| Formula | Space group | Theory | Remark | Mixing energy relative to Hf2TaN3 and Zr2TaN3 in the Immm structure [meV atom⁻¹] |
|---|---|---|---|---|
| Ta2ZrHf3N6 | C2, #5 | PET-OMAD-S (machine-learned potential) | doubtful: the cell and its end members may not have kept one structure | -3.562 |